When a V_Ru (q = 0) center in Al3 Ru1 Ta2 (P6_3/mmc, hexagonal) (36-atom cell, from the pure elements) is calculated with DFT (LDA) (remark: doubtful: it includes the strain energy of another functional's geometry), the formation energy is 2.61 eV.